Computed values

compound, case, theory, result
intermediate in the aqueous oxidation of the Ge-Ge bond of Ge(GeH3)2(OH)-GeH3 (a cluster model of germanium) by H2O2 with NH3, "3 further explicit waters, etchant at 1 mol/L, its parts already together, multistep oxidation; at this point: adduct", ωB97M-V/SMD//B3LYP-D4, Ge-Ge Wiberg bond order (bond to the leaving group) 0.95; IAO partial charge of the central Ge 0.44 e; IAO atomic charge on the departing Ge atom 0.25 e
first intermediate in the aqueous cleavage of the Ge-Ge bond of GeH3-GeH3 (a cluster model of germanium) by F⁻ with NH4⁺, "3 further explicit waters, etchant at 1 mol/L, its parts already together, direct path with no adduct; at this point: with the bond broken and a new group on the center", ωB97M-V/SMD//B3LYP-D4, Ge-Ge Wiberg bond order (bond to the leaving group) 0.08; IAO partial charge of the central Ge 0.81 e; IAO atomic charge on the departing Ge atom -0.32 e; Wiberg bond order of the new Ge–F bond 0.50
the transition state in the aqueous oxidation of the Ge-Ge bond of GeH3-GeH3 (a cluster model of germanium) by H2O2 with F⁻, "3 further explicit waters, etchant at 1 mol/L, its parts already together, one-step oxidation; at this point: 2 Ge-O bonds form, Ge-Ge breaks, O-O breaks and H transfer", ωB97M-V/SMD//B3LYP-D4, Ge-Ge Wiberg bond order (bond to the leaving group) 0.77; IAO partial charge of the central Ge 0.35 e; IAO atomic charge on the departing Ge atom 0.35 e; Ge-O Wiberg bond order (forming bond) 0.26